Simulation summary

* ZnCuAgSiTe4 (I-4, no. 82): HSE06 hybrid DFT HSE06 lattice thermal conductivity along the most conductive direction at room temperature 3.03 W m⁻¹ K⁻¹